Calculated properties

We ran r2SCAN on Zr2AlGe (P21/m, No. 11) (remark: 56% if the elements aren't told apart) and found that its surface area fraction of the dominant form on the equilibrium crystal shape is 28 %. We ran r2SCAN on Sc5TiN6 (C2/m, No. 12) (remark: 100% if the elements aren't told apart) and found that its surface area fraction of the dominant form on the equilibrium crystal shape is 67 %. When Sc4GeSe3 (P2/c) is calculated with r2SCAN (remark: 100% if the elements aren't told apart), the surface area fraction of the dominant form on the equilibrium crystal shape is 66 %. We ran r2SCAN on Ti4WC5 (C2/m) (remark: 100% if the elements aren't told apart) and found that its surface area fraction of the dominant form on the equilibrium crystal shape is 67 %.